Simulation summary

RPBE//r2SCAN+rVV10 predicts that the reaction SiH2(NEt2)2 → SiH2(NEt2)* + NEt2* (dissociative adsorption) on bare β-Si3N4(0001) (A_cell = 1.50 nm²) (remark: not checked against measurements) has a ΔE_rxn relative to the separated reactants, best site found of -2.00 eV. LAK ΔSCF on r2SCAN geometries gives a Ga atom (neighbours O at 1.83, 1.84 and 1.87 Å; H at 1.62 Å; nearest metal Ga at 3.08 Å; 1.62 Å from the defect) at interstitial H (charge -1; as H on metal; nearest metals Ga at 1.6 Å, In at 2.0 Å, In at 3.3 Å, Ga at 3.4 Å and Ga at 3.5 Å) in non-crystalline In-Ga oxide of metal composition In:Ga = 1:5 (remark: not checked against measurements; a learned potential made the glass; usually not the lowest form at this charge; without the cell's charged background, about 0.2 eV higher per unit of positive charge) a Ga 2p binding energy relative to the average for gallium in the defect-free film of -0.23 eV. r2SCAN+rVV10//rev-vdW-DF2 predicts that the reaction HfCp2(NH)Cl2* → HfCp2(NH)Cl* + Cl* on Hf/N-terminated HfN(100) (remark: the same calculation in rev-vdW-DF2 missed its lab check; the saddle has no imaginary mode on a rigid slab) has a reaction barrier measured from the adsorbed reactant of 0.07 eV. HSE06 predicts that a missing oxygen atom with 2 added fluorine atoms near the GaN(1-100)/SiO2 interface (at a depth of 0.7 Å in amorphous SiO2 from interface 1) (remark: one site in one model; shallow levels aren't counted) has a lowest-energy charge state with the Fermi level at the GaN valence band edge of 1 e and a stable defect charge state at EF = EC of GaN of 0.00 e. r2SCAN+rVV10 gives the reaction O-In(NMe2)2* + H2O → O-In(NMe2)(OH)* + HNMe2 (co-reactant's ligand exchange; following O-H* + In(NMe2)3 → O-In(NMe2)2* + HNMe2; the grafted In is bonded to one O and two OH of the surface) on hydroxylated (010) surface of β-Ga2O3 with terminal and bridging OH densities of 5.8 and 5.8 nm⁻², respectively (in-plane supercell area 1.37 nm²) (remark: this method missed its lab check on barriers; a barrierless path may exist; a higher saddle may lie on the way; other bonds change too; the path ends above the lowest product, and the step's own rise may be far lower; the saddle covers only a later part of the step) a max(Ej − Ei) over all states i and later states j of the reaction path, including the desorbed state of 1.29 eV. HSE06 gives the Ni_Mg defect in MgZnO2 in Pmc21 (chemically ordered alloy) (remark: this method missed its lab check) a highest stable charge q of 1 e and a lowest charge state that is stable of 0.00 e. PBEsol predicts that Ta randomly substituted for W in WC in P-6m2 (defect-to-lattice-site ratio 11.8:100, corresponding to 24% of the tungsten positions) has a d_min(Ta–Ta) of 2.84 Å, a d_min(Ta–W) of 2.83 Å, a d_min(Ta–C) of 2.18 Å, a d_min(W–W) of 2.83 Å, a d_min(W–C) of 2.15 Å and a d_min(C–C) of 2.72 Å. r2SCAN+rVV10 predicts that Hf0.5Zr0.5O2 + 12.5 at.% Y (cation basis), orthorhombic Pbca, antipolar, with 3.12% of O sites empty to balance the dopant charge (on a (111) polar-phase template at +2% epitaxial strain, in its own energetically favored orientation, one Hf14Zr14Y4O62 quasirandom configuration) has an average Bader charge of Y of 2.25 e, an average Bader charge of Hf of 2.73 e, an average Bader charge of Zr of 2.68 e and an average Bader charge of O of -1.37 e.